DFT results

Ba2GaSnAs in P21/m, (100) surface, 22.6 Å film by DFT-PBEsol -> work function Φ 2.99 eV
Al1 Ti2 in P-62m, neutral Ti-site vacancy (next to 6 Al and 6 Ti), supercell size: 36 atoms, chemical potential limit: Al-rich by r²SCAN+D3(BJ) -> E_f 2.84 eV
Ir3 V1 in P6_3/mmc, (0001) slab, 6.5 Å thick layer by DFT-r2SCAN -> surface energy 2.79 J/m^2
Ag3 Cd1 Sc8 in C2/m by DFT-r2SCAN -> mean bond length at the Cd site for 12-fold coordination 3.115 Å, mean bond length at the Ag site for 12-fold coordination 3.095 Å
B1 Ga1 P2 in Pmc2_1, Hg incorporated on the Ga sublattice, site fraction 1/8 by SCAN+rVV10 -> calculated E_LUMO − E_HOMO 0.000 eV
Ba3In2As4 in C2/m by HISS+SOC -> calculated minimum direct energy gap 1.032 eV
D0a MoNi3 by PET-OMat-S (machine-learned potential) -> formation energy -0.10 eV/atom
Na4AgI5 in R-3m by HSE12 -> effective mass of electrons 0.28 m0
Ag3 Mn1 Se4 in I-42m, (100) slab, 5.8 Å thick layer by DFT-HSE06 -> net magnetization 0.25 μB/atom
InSnSe3 in P-1, neutral Se vacancy (next to 2 In and 1 Sn), 30-atom cell, from the pure elements by DFT-PBEsol -> E_f 1.02 eV
Fe1 Ni6 Pt2 in C2/m by EAM (force field) (remark: without LO-TO splitting) -> highest phonon wavenumber at q = 0 (without LO–TO splitting) 290 cm⁻¹
Mo3Pd2N in P4132, S substituting for N, 1 in 4 by DFT-HSE06 -> DOS near EF (about ±0.4 eV) 0.396 states/eV per atom
GaAlNP in P3m1, (11-20) surface, 5.2 Å film by PBEsol+D3(BJ) (remark: doubtful: it includes the strain energy of another functional's geometry) -> surface energy 1.11 J/m^2
Co1 Ni4 in C2/m, (100) slab, 3.5 Å thick layer by DFT-PBEsol -> mean nearest-neighbour (NN) spacing 2.361 Å, extent of the slab's atomic coordinates along the surface normal 2.566 Å, minimum distance between any two atoms 2.358 Å
Ca3 Se1 Te2 in P-3m1 by DFT-HSE06 -> directionally averaged hole effective mass (harmonic mean) 0.361 m0
Cd1 Na2 S1 Te1 in P3m1, (11-20) slab, 9.1 Å thick layer by r²SCAN+SOC (remark: doubtful: it includes the strain energy of another functional's geometry) -> surface energy 0.36 J/m^2